DFT results

At the PET-OMat-S (machine-learned potential) level, AgCu2GaSe4 (space group I-42m) shows an E_f of -0.28 eV per atom.
According to mBEEF, C2HgN2S2 (space group Cmce) (remark: doubtful: it includes the strain energy of another functional's geometry) has an E_f of 0.63 eV per atom. In experiments on C2HgN2S2 (C2/m), the formation enthalpy is 200.8 kJ/mol (298.15 K).
According to MACE-MPA-0 (machine-learned potential), Ca3Al3Si2NbO14 (space group P321) has a single-crystal elastic constant C44 of 39.65 GPa, a Poisson's ratio νH in the Hill approximation of 0.319, a longitudinal sound velocity vl (polycrystalline) of 6.847 km s⁻¹, a speed of sound (shear waves, polycrystal) of 3.533 km s⁻¹ and an elastic-constant Debye temperature TD of 509.4 K.
At the r2SCAN+D3(BJ) level, LiTlO (space group P63mc) shows an electron effective mass of 0.28 m_e.